{"compound": "PtPdFr2H4", "space_group": "Amm2, orthorhombic", "method": "DFT-r2SCAN", "remark": "doubtful", "mean nearest-neighbour (NN) distance of palladium for a coordination number of 4 [angstrom]": 1.960}